MgO (Fm-3m) / rigid-ion Morse (force field) / longitudinal speed of sound in a polycrystal: 9.292 km/s / transverse speed of sound in a polycrystal: 5.363 km/s / elastic Debye temperature: 836.1 K [expt.: longitudinal speed of sound 9.68 km/s (periclase, 298 K, isotropic average from elastic moduli), transverse speed of sound 6.04 km/s (isotropic average), Debye temperature 950 K (calorimetric, from low-temperature heat capacity)]
galena (PbS) / WC / longitudinal speed of sound in a polycrystal: 3.752 km/s / transverse speed of sound in a polycrystal: 2.088 km/s / elastic Debye temperature: 233.4 K [expt.: longitudinal speed of sound 3450 m/s (300 K, ultrasonic pulse-echo), transverse speed of sound 1900 m/s (300 K, ultrasonic pulse-echo), Debye temperature 225 K (cubic NaCl, calorimetric, 3-D Debye fit to heat capacity, 50 K to room temperature)]
rocksalt SrO (#225) / MACE-MPA-0+D3(BJ) (machine-learned potential) / longitudinal speed of sound in a polycrystal: 5.868 km/s / transverse speed of sound in a polycrystal: 3.482 km/s / elastic Debye temperature: 445.5 K [expt.: longitudinal speed of sound 5.761 km/s (240 K, Hill average of single-crystal elastic constants), transverse speed of sound 3.49 km/s (240 K, Hill average of single-crystal elastic constants), Debye temperature 437.8 K (rock salt, 298 K, from elastic constants, Hill average of single-crystal elastic constants, ultrasonic pulse)]
rocksalt InP (#225) / GFN1-xTB (tight binding) / longitudinal speed of sound in a polycrystal: 5.273 km/s / transverse speed of sound in a polycrystal: 2.899 km/s / elastic Debye temperature: 354.0 K [expt.: InP (F-43m): longitudinal speed of sound 5.13 km/s; InP (zincblende, F-43m): transverse speed of sound 3.103 km/s (300 K, one of two shear modes), Debye temperature 424 K (200 K, calorimetric)]
ordered Ta2Mo0.5W0.5Fe (#123), periodic 1/1 multilayer / LDA / longitudinal speed of sound in a polycrystal: 4.877 km/s / transverse speed of sound in a polycrystal: 2.321 km/s / elastic Debye temperature: 316.4 K
LaRuAl3 (#221) / MACE-MPA-0 (machine-learned potential) / longitudinal speed of sound in a polycrystal: 5.720 km/s / transverse speed of sound in a polycrystal: 3.246 km/s / elastic Debye temperature: 387.5 K
CuCo2Sn (#123) / GGA-PBEsol / longitudinal speed of sound in a polycrystal: 5.360 km/s / transverse speed of sound in a polycrystal: 2.788 km/s / elastic Debye temperature: 398.8 K